trigonal GeSi$_{3}$O$_{8}$ (P321, no. 150), P321 site ordering, fraction of unlike pairs = 12% by rigid-ion Morse (force field) → V/N 17.5 A^3/atom
1T-TaSe$_{2}$ by r2SCAN+rVV10 (remark: without LO-TO splitting) → top zone-centre optical mode 266 cm^-1